Calculated properties

formula	symmetry	system	theory	computed band gap [eV]
ZnAl2SiP4	I-42m	on the lattice of ZnGa2SiP4	r2SCAN+SOC	1.73
strontium nickel copper antimonide Sr₂NiCuSb₂	P-6m2, no. 187	(0001) plane strained biaxially by +2.4%, remaining dimensions unchanged	HISS+SOC	0.00
AgCaSeBr	R-3m, no. 166	-	r2SCAN+D3(BJ)	2.11
Rb₆Cl₂IBr₃	C2, no. 5	-	HSE	5.18